Crystal; Case; Functional; Remark; Quadrupole coupling C_Q of ¹⁷O [MHz]
glassy InGaZnO4; "O atom (bonded to 1 Ga and 2 Zn; 3.34 Å from the defect) at an O vacancy (charge +2; the missing O was bonded to 1 Ga and 2 Zn; nearest metals Zn at 2.3 Å, Zn at 3.0 Å, Ga at 3.4 Å, Zn at 3.5 Å and Ga at 3.6 Å)"; HSE06 on r²SCAN geometries; "such values missed their lab check; a learned potential made the glass; includes a lasting rearrangement of the glass"; 4.71